DFT results

When Cs<sub>2</sub>Ca<sub>2</sub>Be<sub>3</sub>F<sub>12</sub> (P2<sub>1</sub>3, No. 198) is calculated with at 0 K, r2SCAN, the largest clamped electro-optic coefficient is 0.59 pm/V, the max. n³r^S/ε (ε parallel to the field) is 0.27 pm/V and the constant-strain EO figure of merit n³r in the most favorable direction is 1.67 pm/V.

We ran Boltzmann equation in the hybrid HSE06 on Y2GeO5 (C2/c) and found that its wave-like tunneling fraction of κ<sub>L</sub> at 300 K from the Boltzmann transport equation with HSE06 is 17.32 %, its ratio of κ<sub>L</sub> along the most conductive direction to that along the least conductive at 300 K (Boltzmann transport, HSE06) is 1.28, its κ<sub>L</sub> along the lowest-κ<sub>L</sub> direction (HSE06, 300 K) is 2.70 W/(m K), its mean frequency-normalised phonon linewidth at 300 K from HSE06 Boltzmann transport is 2.23 % and its direction-averaged lattice thermal conductivity κ<sub>lat</sub> at 300 K from the HSE06 phonon BTE is 3.15 W/(m K).

We ran r2SCAN+rVV10 on MgSb<sub>4</sub>Se<sub>7</sub>(001) (C2/m, No. 12) and found that its specific surface energy is 0.2 J m⁻².

We ran r2SCAN+rVV10 on NaNd(CO<sub>3</sub>)<sub>2</sub> (Pmc2<sub>1</sub>, No. 26) and found that its formation energy is -2.3 eV atom⁻¹.